{"compound": "Zn2Cu3Sr", "space_group": "Cmcm", "method": "DFT (r2SCAN)", "resistivity–mean free path product along the worst axis [×10⁻¹⁶ Ω m²]": 24.1}
{"compound": "Rh7B3", "space_group": "P6_3mc", "method": "DFT (r2SCAN)", "D(E_F) [per eV per atom]": 0.96}
{"compound": "Pd3CeK2S6", "space_group": "Fmmm", "method": "r²SCAN+rVV10", "EFG tensor eigenvalue V_zz for Ce [×10²¹ V/m²]": -7.27, "electric field gradient asymmetry η at the cerium nucleus": 0.21}
{"compound": "InCs2I5", "space_group": "I4mm", "method": "r²SCAN+rVV10 shifted to the HSE06 gap", "static refractive index n(0)": 1.93, "electronic contribution to the dielectric constant": 3.72, "refractive index at 589 nm": 2.04, "long-wavelength birefringence": 0.089, "optical anisotropy Δn (589 nm)": 0.133, "absorption threshold for vertical transitions at α = 1 μm⁻¹ [eV]": 2.53}